First-principles data

C10H10O2S2 [C2/c] was studied in HSE, where its calculated lowest direct bandgap equals 4.60 eV and its calculated band gap including spin-orbit coupling equals 4.55 eV.

GaAlTe2 [P-6m2] was studied in HSE, where its calculated lowest direct bandgap equals 1.78 eV, its calculated band gap including spin-orbit coupling equals 1.10 eV and its calculated minimum vertical band gap in the presence of SOC equals 1.69 eV.

Within HSE, Cr2CeBa3O9 [C2] is found to have a calculated lowest direct bandgap of 2.48 eV.

C17H14O5S [P-1] was studied in HSE, where its calculated lowest direct bandgap equals 3.83 eV and its calculated band gap including spin-orbit coupling equals 3.71 eV.

Zn2KCsCl6 [C2/c] was studied in HSE, where its calculated lowest direct bandgap equals 5.80 eV and its calculated band gap including spin-orbit coupling equals 5.79 eV.

Within HSE, V4MgO10 [P-1] is found to have a calculated lowest direct bandgap of 2.71 eV.

Within r2SCAN+rVV10, K4OSe [P21/c] is found to have a calculated lowest direct bandgap of 1.56 eV.

Within HSE, Mn2SiP4O14 [C2/c] is found to have a calculated lowest direct bandgap of 5.58 eV.

Ga2SrB2O7 [Cmcm] was studied in HSE, where its calculated lowest direct bandgap equals 6.11 eV and its calculated band gap including spin-orbit coupling equals 6.02 eV.

InTlK2Se4 [I-4] was studied in HSE, where its calculated lowest direct bandgap equals 1.68 eV, its calculated band gap including spin-orbit coupling equals 1.64 eV and its calculated minimum vertical band gap in the presence of SOC equals 1.64 eV.

Within HSE, TiHf2Se6 [C2/m] is found to have a calculated lowest direct bandgap of 0.67 eV, a calculated band gap including spin-orbit coupling of 0.40 eV and a calculated minimum vertical band gap in the presence of SOC of 0.47 eV.

Within r2SCAN+rVV10, MgCrO4·5H2O [P-1] is found to have a calculated lowest direct bandgap of 3.38 eV.

IrSr3O6 [P21/c] was studied in HSE, where its calculated lowest direct bandgap equals 2.10 eV.

Within HSE, ZnK2GeF6 [R-3] is found to have a calculated lowest direct bandgap of 5.52 eV and a calculated band gap including spin-orbit coupling of 4.84 eV.

AmCm(PO4)2 [I-4m2] was studied in HSE, where its calculated lowest direct bandgap equals 3.44 eV.

TaGaCdO5 [C2/c] was studied in HSE, where its calculated lowest direct bandgap equals 4.22 eV, its calculated band gap including spin-orbit coupling equals 4.14 eV and its calculated minimum vertical band gap in the presence of SOC equals 4.22 eV.

Within r2SCAN+U, NpNiBaO6 [C2] is found to have a calculated lowest direct bandgap of 1.16 eV and a calculated band gap including spin-orbit coupling of 0.94 eV.

Within HSE, Rb2N2Te [C2/c] is found to have a calculated lowest direct bandgap of 2.75 eV, a calculated band gap including spin-orbit coupling of 2.41 eV and a calculated minimum vertical band gap in the presence of SOC of 2.55 eV.

Pb3Po2Br2 [C2/m] was studied in r2SCAN+rVV10, where its calculated lowest direct bandgap equals 1.03 eV and its calculated band gap including spin-orbit coupling equals 0.00 eV.

Na3Ce2NpSe6 [C2/m] was studied in HSE, where its calculated lowest direct bandgap equals 2.20 eV.

CeBa6O8 [Fm-3m] was studied in HSE, where its calculated lowest direct bandgap equals 4.22 eV and its calculated band gap including spin-orbit coupling equals 4.06 eV.

MnCu2Te2 [F-43m] was studied in HSE, where its calculated lowest direct bandgap equals 1.52 eV and its calculated band gap including spin-orbit coupling equals 1.35 eV.

Within GW (G0W0 from r2SCAN), beta-BaHfP2O8 is found to have a calculated lowest direct bandgap of 7.81 eV, a Z(VBM) of 0.79, a Z factor at the conduction band edge of 0.85, a calculated band gap including spin-orbit coupling of 7.70 eV and a calculated minimum vertical band gap in the presence of SOC of 7.76 eV.

NaLiHgTe2 [C2/m] was studied in HSE, where its calculated lowest direct bandgap equals 1.45 eV, its calculated band gap including spin-orbit coupling equals 1.07 eV and its calculated minimum vertical band gap in the presence of SOC equals 1.25 eV.